DFT results

Calculations on CO on clean Nb(110) (coverage 0.81 per nm², intact) with rev-vdW-DF2 (remark: the same calculation in r2SCAN+rVV10 missed its lab check) yield an energy of adsorption, negative when adsorption is favorable of -2.67 eV. With HSE06, we obtain for the (B_Si–Zr_Si) defect complex in α-quartz SiO2 in P3221, #154 (in its lowest form at each charge) (remark: the supercell may bias an open shell's anisotropy; it may have changed its form; not checked against measurements) a change in defect formation energy at +2% biaxial strain in the (001) plane for charge state 0 of -43 meV. With r²SCAN (VASP), we obtain for Na interstitial at the (111) ISF in AlSb in F-43m, #216 (charge +1) a QTAIM charge of Na at the energetically most favorable site in the fault of 0.8 e, a minimum Na–Al separation for the most stable site within the fault of 2.946 angstrom, a Bader charge of Na far from the fault of 0.8 e and a minimum Na–Al distance far from the fault plane of 2.833 angstrom. Calculations on Al in place of Ni at the Pnma NiSi(010)–2L graphene coincidence interface (one solute atom per 1.13 nm², matched at 4:21 surface cells, rotated by 12.6°, graphene strained by 2.4% and 1%) with r²SCAN+rVV10 (remark: the same calculation in r2SCAN missed its lab check; an idealized interface, with no sites tried inside the graphene) yield a Rice-Wang strengthening potency per solute atom for solute remaining on graphene after fracture (negative for an embrittler) of 2.83 eV and a ΔW_sep per unit area, solute residing on the graphene fracture face of 0.40 J/m^2. Calculations on the [0001]-oriented step edge on the (10-10) face of Co in P63/mmc, #194 (unreconstructed, terrace ending in a close pair of planes, one layer high, from the vicinal (3-1-20) surface with terraces 6.1 Å wide, second lowest-energy edge termination in PBEsol, whose least coordinated atom is Co with 5 neighbours) with r²SCAN+rVV10 on rescaled PBEsol geometries (remark: such dipoles came out smaller than the few measured ones) yield a step dipole moment per repeat unit (positive when it reduces the work function) of 0.345 D. Calculations on vacancy-assisted W migration in PtAl2 in Fm-3m, #225 (on Al's site, paired with a vacancy of Al) with optB86b-vdW on r²SCAN geometries (remark: not checked against measurements; activation energies built on it missed their lab check) yield a migration barrier in all three dimensions of 1.54 eV and a highest saddle-point energy for solute jumps, relative to the most stable solute–vacancy pair of 1.54 eV. With ωB97X-D3(BJ), we obtain for gaseous Sc(NEtMe)2(OH) (name: bis(ethylmethylamido)(hydroxo)scandium) a q_Hirshfeld(Sc) of 0.69 e, a least positive Hirshfeld charge on one ethylmethylamido ligand of -0.21 e, a most positive Hirshfeld charge on one ethylmethylamido ligand of -0.19 e and a Hirshfeld charge on the OH ligand of -0.29 e. Calculations on Ge-doped α-Ga2O3 (R-3c) with 3.12% of the Ga sites substituted (1.3×10²¹ cm⁻³) (periodic array of neutral dopants, at the undoped r2SCAN lattice, site symmetry 3) with r2SCAN (remark: not checked against measurements) yield a ⟨dNN⟩ around Ge of 1.931 angstrom, a length of the shortest bond to germanium of 1.873 angstrom, a max. Ge NN distance of 1.989 angstrom, a Ge off-centering distance of 0.06 angstrom and a mean NN distance dNN of the replaced atom (undoped host) of 1.999 angstrom. Calculations on polar o-ZrO2 with 12.5% of the cations replaced by Pr and 3.12% of the O sites left vacant as compensation (stress-free, one quasi-random Zr28Pr4O62 cell) with r2SCAN (remark: not checked against measurements; the polar phase is strongly distorted) yield a one third of the trace of the optical dielectric tensor of 4.91. Calculations on an In atom (bonded to 5 O at 2.04 to 2.18 Å) in amorphous In-Ga-Zn oxide (In:Ga:Zn = 1:3:2) (defect-free, quenched sample 8) with r²SCAN with semicore states (remark: such values missed their lab check, which had only other elements; a learned potential made the glass) yield a ¹¹⁵In NMR quadrupolar coupling parameter C_Q of -145 MHz. With HISS, we obtain for a Si vacancy near the SiO2/4H-SiC(1-100) interface (0.2 Å into the 4H-SiC from interface 2, at a site bonded to 3 C + 1 O) (remark: one site in one model; the same calculation in HSE06 missed its lab check) an E(-2/-3) − EV in terms of the 4H-SiC valence band edge of 3.61 eV. Calculations on a shorted capacitor of polar (Pca21) HfO2 (001) between Mo-ended MoN(0001) electrodes (8 cation planes thick, NiAs-type MoN strained to fit the film, abrupt single-domain model, polarization counted from cubic fluorite) with PBEsol on r²SCAN+rVV10 geometries (remark: the same calculation in r2SCAN+rVV10 missed its lab check; the electrode is strained by up to 5.7%; includes any change in the interface's bonding) yield an n-type Schottky barrier for P away from the electrode relative to P toward it of -0.62 eV.